Computed values

compound	space group	theory	E$_{mix}$ (ref. GaGeTe and GaGeS, both R$\bar{3}$m) [meV/atom]
monoclinic Ga$_{4}$Ge$_{4}$Te$_{3}$S	Pm, #6	r2SCAN+D3(BJ)	8.355